DFT results

Crystal & Space group & Theory & Result \\
\hline
SrCd2P2 & No. 164 & a calculation of masses (PBEsol's bands fitted to HSE06's, without spin-orbit coupling) & assured DOS mass m_d* for electrons from HSE06 0.13 m₀; HSE06 limited electron DOS mass 0.13 m₀ \\
LiBeSb & R3m & a calculation of masses (PBEsol's bands fitted to HSE06's, with spin-orbit coupling) & assured DOS mass m_d* for electrons from HSE06 2.20 m₀ \\
InAlTe3 & Cc & a calculation of masses (PBEsol's bands fitted to HSE06's, with spin-orbit coupling) & assured DOS mass m_d* for electrons from HSE06 0.51 m₀ \\
InI & Cmcm & a calculation of masses (PBEsol's bands fitted to HSE06's, with spin-orbit coupling) & assured DOS mass m_d* for electrons from HSE06 0.39 m₀ \\
Zn3In2O6 & No. 160 & DFT-HSE06 & assured DOS mass m_d* for electrons from HSE06 0.25 m₀; smallest HSE06 direct gap between the first and second conduction bands near the band edge (up to 5 eV) 1.46 eV \\
Ca3AsBr3 & Pm-3m & a calculation of masses (PBEsol's bands fitted to HSE06's, without spin-orbit coupling) & assured DOS mass m_d* for electrons from HSE06 1.14 m₀ \\
Ca3PCl3 perovskite & - & a calculation of masses (PBEsol's bands fitted to HSE06's, without spin-orbit coupling) & assured DOS mass m_d* for electrons from HSE06 1.26 m₀ \\